Computed values

4H-carborundum (space group P6<sub>3</sub>mc), B<sub>i</sub> by HSE (remark: a lower state may be missing; this method missed its lab check on levels) => ZPL position for electron capture by a center of charge +2 1.69 eV, lattice reorganization energy λ (e⁻ capture, initial q = +2) 0.46 eV, mean phonon energy E<sub>ph</sub> for capture of an electron by the +2 charge state 73 meV, Huang–Rhys factor (lower bound) for electron capture in the +2 charge state 6.3, classical barrier for electron capture by multiphonon emission at a center of charge +2 0.84 eV, luminescence peak if a centre of charge +2 captures an electron radiatively 1.24 eV